Simulation summary

At the HSE06+D3(BJ) level, NbOBrI2 (C2/m) (+1% biaxial strain in the (010) plane) shows a theoretical E_gap of 1.40 eV. According to HISS+SOC, AgRh2Ge (P4/mmm) (P4/mmm order with 67% unlike pairs) has a theoretical E_gap of 0.00 eV. According to HSE, PtZrGe (Pnma) has a DOS near E_F (about ±0.4 eV) of 0.141 states/eV per atom. According to HSE, MgCaRb2Sb2 (P-4m2) (+0.5% uniaxial strain along [001]) has a theoretical E_gap of 1.76 eV.